Calculated properties

r2SCAN predicts that Cr3Si-type Nb$_3$Rh has a plasma frequency of 3.78 eV, a rms Fermi velocity of 4.14 ×10⁵ m/s and a resistivity times mean free path of 15.0 ×10⁻¹⁶ Ω m².

r2SCAN predicts that Ti2TaMn2 in Cmcm has a plasma frequency of 3.94 eV, a rms Fermi velocity of 4.07 ×10⁵ m/s, a resistivity times mean free path of 13.8 ×10⁻¹⁶ Ω m², a lowest plasma frequency of 2.73 eV, a highest plasma frequency of 4.63 eV and a resistivity times mean free path along best axis of 9.32 ×10⁻¹⁶ Ω m².

r2SCAN predicts that orthorhombic Au1 La5 Sn2 in #55 has a plasma frequency of 1.53 eV, a rms Fermi velocity of 2.26 ×10⁵ m/s, a resistivity times mean free path of 51.3 ×10⁻¹⁶ Ω m², a lowest plasma frequency of 1.27 eV, a highest plasma frequency of 1.92 eV and a resistivity times mean free path along best axis of 36.4 ×10⁻¹⁶ Ω m².

r2SCAN predicts that tetragonal Ir2 La2 P3 Pt2 in #119 has a plasma frequency of 2.65 eV, a rms Fermi velocity of 3.22 ×10⁵ m/s, a resistivity times mean free path of 27.3 ×10⁻¹⁶ Ω m², a lowest plasma frequency of 1.95 eV, a highest plasma frequency of 2.93 eV and a resistivity times mean free path along best axis of 22.7 ×10⁻¹⁶ Ω m².